Simulation summary

Calculations on selenium on the oxygen site in β-gallia (4-fold Ga-coordinated O site, mean distance 2.01 Å, total magnetic moment 1 μB for q = +5 and 0 μB for q = +4) with HISS (remark: it has rearranged away from the named sites; one charge is never the lowest (negative U); an unsure charge correction; such values missed their lab check) yield a vertical emission energy for recombination of a conduction band electron with the defect in charge state +5 of 2.75 eV.
Calculations on As on Si's site next to vanadium (V, which isn't a vacancy) on Si's site in 4H-SiC in P63mc (on the hexagonal site of Si and the quasi-cubic site of Si, net spin 0 μB at charge +2 and 1 μB at charge +1) with HSE (remark: the pair isn't bound at some charges; such energies were too low in their lab check) yield a vertical emission energy for recombination of a conduction band electron with the defect in charge state +2 of 2.23 eV, a vertical photoionization energy for electron emission from charge state +1 of 2.92 eV, a vertical emission energy for radiative capture of a hole by the defect in charge state +1 of 0.22 eV and an E_opt (vertical), hole photoionization to the valence band from charge +2 of 0.91 eV.